First-principles data

According to rVV10, Zr4S2Se3Te3 [P3m1] (remark: without LO-TO splitting) has a highest-frequency Γ mode without LO–TO splitting of 294 cm-1.
At the PET-OMat-S+D3(BJ) (machine-learned potential) level, PbHgS₂ [P3m1, trigonal] (remark: without LO-TO splitting) shows a highest-frequency Γ mode without LO–TO splitting of 258 cm-1.